Computed values

formula, symmetry, case, theory, Seebeck coefficient at 900 K (doping 1e+18 per cm³) [μV/K], Seebeck coefficient at 900 K (doping 1e+19 per cm³) [μV/K], Seebeck coefficient at 900 K (doping 1e+20 per cm³) [μV/K]
Ag2GeS3, Imm2, electrons, HSE06 + spin-orbit coupling, -431, -297, -170